| crystal | method | W_sep [J m⁻²] | shortest interfacial contact distance [angstrom] | dipole-induced potential shift at the interface [eV] |
|---|---|---|---|---|
| cubic ZnS(100) covered by NaN3(01-12) | r2SCAN+rVV10 | 0.47 | 2.16 | -1.40 |